DFT results

Ru2Ni3CuAl6 (P4mm), neutral Ru vacancy (site 2 of 2), 48-atom cell, from the pure elements by r²SCAN => formation energy 1.54 eV
Mg3Ir2PtIn3 (P-62m), Va_Mg[0], 27-atom cell, from the pure elements by PET-OMAD-S (machine-learned potential) => formation energy 1.62 eV